First-principles data

Ta diffusion via vacancies in Ni$_{2}$Al$_{3}$ [P$\bar{3}$m1] (Ni sublattice, paired with V_Ni, rich limits at the elemental references or the onset of spontaneous vacancy formation, other compounds not considered) was studied in optB86b-vdW on r2SCAN geometries (remark: the same calculation in r2SCAN missed its lab check; may not be converged with the cell's size; an upper bound; diffusion in real samples may be far faster), where its diffusion activation energy at the equilibrium vacancy concentration under Ni-rich conditions equals 2.83 eV and its diffusion activation energy at the equilibrium vacancy concentration under Al-rich conditions equals 1.29 eV.

Within rev-vdW-DF2, a bilayer of GaSe-type Ga2SSe (Se-Ga-Ga-S from the bottom) on ZrS2 in AbC AbbA stacking (sites lettered from the bottom, anions in capitals, strained to a common lattice) (remark: not checked against measurements) is found to have a potential step (top vacuum minus bottom vacuum) of -148.4 mV, an interlayer shear mode frequency in the rigid-layer approximation of 18.1 1/cm and a layer-breathing mode (LBM) frequency for rigid layers of 34.2 1/cm.

An O atom (bonded to 3 In and 1 Ga; 3.54 Å from the defect) at interstitial H (charge -1; as H on metal; nearest metals In at 1.9 Å, In at 1.9 Å, Ga at 2.6 Å, In at 3.2 Å and Ga at 3.3 Å) in amorphous ternary oxide containing indium and gallium in a mole ratio of 2 to 1 was studied in r2SCAN meta-GGA (remark: such values missed their lab check; a learned potential made the glass; usually not the lowest form at this charge; includes a lasting rearrangement of the glass), where its ¹⁷O quadrupole coupling constant (C_Q) equals -2.57 MHz and its EFG asymmetry parameter η equals 0.50.

Within optB88-vdW//rev-vdW-DF2, the reaction Co(tmeda)Cl2* → Co(tmeda)Cl* + Cl* on Si-terminated CoSi2(111) (tmeda: tetramethylethylenediamine) (remark: the same calculation in rev-vdW-DF2 missed its lab check) is found to have a transition-state energy relative to the adsorbed reactant of 0.10 eV and a transition-state energy referenced to the vapor-phase reactant of -2.25 eV.

Within transition-state theory on r2SCAN+rVV10, the reaction H2O(g) → OH* + H* (dissociative adsorption; OH goes to the Al atom and H to the Sb atom) at two bonded surface atoms (bare Al and bare Sb) on clean (110)-oriented AlSb surface (in-plane supercell area 1.61 nm²) (remark: this method missed its lab check on barriers) is found to have a lg(r/s⁻¹) per free surface site, gas → TS, 1 Torr, 400 °C of 4.1, a lg(r/s⁻¹) per free surface site, gas → TS, 1 Torr, 550 °C of 3.9, a lg(r/s⁻¹) per free surface site, gas → TS, 1 Torr, 700 °C of 3.8, a lg(k/s⁻¹), adsorbed state → TS, at 400 °C of 5.9, a lg(k/s⁻¹), adsorbed state → TS, at 550 °C of 7.3 and a lg(k/s⁻¹), adsorbed state → TS, at 700 °C of 8.2.

the N dopant at the O site of amorphous Ga-Zn-O with cation ratio Ga:Zn = 1:2 (mean across sites) was studied in HSE06 hybrid DFT (remark: a learned potential made the glass; not checked against measurements, and a related check on crystals missed; a single hole may be bound too weakly), where its E$_{CBM}$ - E(+/0) equals 1.38 eV, its E$_{CBM}$ - E(0/-) equals 1.13 eV, its E(+/0) - E$_{VBM}$ equals 1.38 eV and its E(0/-) - E$_{VBM}$ equals 1.63 eV.

One N2 molecule in a-Zr$_{2}$Al$_{2}$O$_{7}$ (most stable site in a single supercell, center 2.51 Å from the nearest unperturbed host atom, shortest guest–host distance d(N–Al) = 2.16 Å) was studied in PBE0-D3(BJ) on r2SCAN+rVV10 geometries (remark: not checked against measurements; a learned potential made the glass; for the intact gas, which may also react with the glass), where its solution energy (relative to the free gas, negative if bound) equals 0.97 eV.

Within r2SCAN+rVV10//rev-vdW-DF2, H$_{2}$O on ruthenium(0001) with a Me-amd precoverage of 3.1 per nm² (1.59 nm² cell, Me-amd: N,N'-dimethylacetamidinate) (remark: the same calculation in rev-vdW-DF2 missed its lab check on clean surfaces) is found to have an adsorption energy, with more negative values meaning stronger binding of -0.56 eV.

The N self-interstitial paired with a Sc-on-Ga substitution in hexagonal GaN (lowest-energy configuration for each charge state) was studied in DD-r2SCAN (remark: not checked against measurements), where its lowest of the three principal elastic dipole components, charge -1, Fermi level pinned to the VBM (positive = lattice dilation) equals 15.2 eV, its middle eigenvalue of the elastic dipole tensor, charge state -1, E$_{F}$ at the valence band maximum (positive for lattice expansion) equals 18.3 eV and its elastic dipole tensor, max. principal value (q = -1, E$_{F}$ at VBM, > 0 for expansion) equals 30.8 eV.

Within r2SCAN ΔSCF, an O atom (of a hydroxyl; neighbours Ga at 1.84 Å (which has 4 O), Zn at 2.05 Å (4 O); H at 0.981 Å; 0.98 Å from the defect) at interstitial H (charge +1; as a hydroxyl; nearest metals Ga at 2.4 Å, Zn at 2.5 Å, Ga at 3.1 Å, Ga at 3.2 Å and Ga at 3.3 Å) in amorphous 1:4:1 indium-gallium-zinc oxide (remark: a learned potential made the glass; includes a lasting rearrangement of the glass; without the cell's charged background, about 0.2 eV higher per unit of positive charge) is found to have a ΔE$_{B}$(O 1s) with respect to the pristine-film O average of 1.57 eV.

Within HSE06 on r2SCAN+rVV10 geometries, Ho-doped monoclinic HfO$_{2}$ (P21/c) with Ho on 12.5% of cation sites and charge-compensating vacancies on 3.12% of O sites (zero pressure, one Hf$_{28}$Ho$_{4}$O$_{62}$ SQS) (remark: not checked against measurements; 4f levels left out) is found to have an energy of the highest filled state with respect to the polar Pca2_1 phase's, with the anions as the alignment reference of -0.02 eV and a CBO with respect to the polar Pca21 phase, aligned at the anions of -0.13 eV.

the aqueous-phase reaction Si(SiH$_{3}$)(SnH$_{3}$)(OH)-SiH$_{3}$ + HF$_{2}$⁻ (Si–Si cleavage, SiGeSn cluster model) (3 extra explicit H2O, [etchant] = 1 M, associative pathway) was studied in LC-ωPBE-D3(BJ)/SMD//B3LYP-D4 (remark: this method missed its lab check), where its G$_{rel}$ of the 1st intermediate (adduct, T = 25 °C, referenced to separated reactants) equals 41.9 kJ mol⁻¹, its Gibbs energy of the 2nd intermediate with respect to the infinitely separated reactants at 25 °C (bond ruptured, new group attached to the centre) equals 88.6 kJ mol⁻¹, its G(TS3, H transfer) − G(isolated reactants) at 25 °C equals 87.1 kJ mol⁻¹ and its free energy of the product complex with respect to the isolated reactants at 25 °C equals -70.9 kJ mol⁻¹.

Co interstitial migration in Ni$_{3}$Si [Pm$\bar{3}$m] was studied in r2SCAN meta-GGA (remark: not checked against measurements), where its E$_{m}$ in the (010) plane equals 0.24 eV, its 3D migration barrier equals 1.28 eV and its highest saddle-point energy along the Co diffusion path relative to bulk Co equals 4.37 eV.

O_i near the SiO$_{2}$/Al$_{0.25}$Ga$_{0.75}$N interface, both polar faces of Al$_{0.25}$Ga$_{0.75}$N (0.3 Å into the amorphous SiO2 from interface 2, the N face, (000-1), of Al0.25Ga0.75N against SiO2, bonded to 1 Ga + 1 O + 1 Si at charge +2, bonded to 1 Ga + 1 Si at charge -2) was studied in HSE06 hybrid DFT (remark: one site in one model; one charge is only metastable; the defect moves or rebonds away from this site; this method missed its lab check; includes rebonding), where its E$_{T}$,vert(+2→+1) − E$_{V}$(Al$_{0.25}$Ga$_{0.75}$N) equals 3.93 eV, its energy gained by relaxing the defect in charge state +1 from the geometry of charge state +2 equals 4.27 eV and its ΔQ (+2/+1) equals 4.6 amu^½ Å.

The reaction La-O + CH3OH → La-OCH3 + H-O of one molecule with one La-O bond in a-La$_{2}$Si$_{2}$O$_{7}$ (typical La–O bond of 2.64 Å, with 8 O around the attacked La and 1 Si plus 3 La on the leaving O, at angles of 94°, 98° and 113° to the bond, after reaction) was studied in r2SCAN+rVV10 (remark: a learned potential made the glass; other bonds change too), where its r(La_attacked–O_leaving) equals 3.79 Å, its La–O distance (attacked atom to the molecule's O) equals 2.49 Å, its distance of the transferred hydrogen atom from the molecule's oxygen atom equals 3.40 Å and its O···H distance (leaving atom to transferred atom) equals 0.98 Å.

O_i near the interfaces of the HfO$_{2}$/SiO$_{2}$/Si(110) stack (4.1 Å into the amorphous HfO2 from interface 3, the second interface of SiO2 with HfO2, bonded to 2 Hf + 1 O at charge 0, bonded to 3 Hf at charge -2) was studied in r2SCAN meta-GGA (remark: one site in one model; shallow levels aren't counted; the defect moves or rebonds away from this site; its depth differs with its charge), where its q for all E$_{F}$ within the Si band gap equals -2 e.